Computed values

According to r2SCAN meta-GGA, the V_{S}[0] defect (site 2 of 2) in BaSrCu2S2F2 (P4mm) (32 atoms per supercell) has a mean outward displacement of first-shell atoms from the defect site of -0.260 Å and a largest displacement of a host atom of 0.286 Å.

According to DFT (PBEsol), Ti6TaCo5 (Immm) (remark: without LO-TO splitting) has a top zone-centre optical mode of 303 cm^-1.

At the PET-MAD-S 1.6 (machine-learned potential) level, a neutral Te vacancy (site 1 of 4) in Pb7Se3Te4 (P1) (42-atom cell, from the pure elements) shows an E_f of 2.3 eV.

According to r2SCAN meta-GGA, the (110) surface plane of intermetallic IrCoCuAl (F-43m) (4.1 Å thick film) has a specific surface energy of 1.9 J m⁻².

According to DD-r2SCANH, Cd substituting for Na in NaSrBO3 (P21/c) (1 in 8) has a calculated largest gap near EF of 3.395 eV, a calculated HOMO-LUMO energy gap ΔEHL of 2.960 eV, a total spin moment ms of the cell of 1 μ_B and a maximum spin magnetic moment on a single atom of 0.205 μ_B.

According to HSE12, the Ag_{Cu}[0] defect (site 3 of 3) in intermetallic AgCu7 (Cmmm) (32 atoms per supercell) has a density of states N(E) averaged over approximately EF ± 0.4 eV of 0.203 states/eV per atom.

According to r2SCAN meta-GGA, a neutral Ba vacancy in BaPd2Al (R-3m) (52-atom cell) has a density of states N(E) averaged over approximately EF ± 0.4 eV of 0.437 states/eV per atom.

According to r2SCAN meta-GGA, the Zn_{V} defect in L10 VIr (P4/mmm) (1 out of 16) has a density of states N(E) averaged over approximately EF ± 0.4 eV of 0.990 states/eV per atom.

According to DFT (PBEsol), the (10-10) surface plane of Ge2Si (P-3m1) (H-terminated 6.8 Å slab) has a valence band maximum below the vacuum level of 4.8 eV.

According to DFT (PBEsol), the (110) surface plane of B2 ScPt (Pm-3m) (6.9 Å thick film) has a specific surface energy of 1.3 J m⁻².

According to DFT (PBEsol), the Pt_{Pd} defect in antiperovskite PdCu3N (1 out of 8) has a density of states N(E) averaged over approximately EF ± 0.4 eV of 0.144 states/eV per atom.

According to SOGGA, the (100) surface plane of Ga2AlNP2 (I-4m2) (5.5 Å thick film) has a valence band maximum below the vacuum level of 5.0 eV.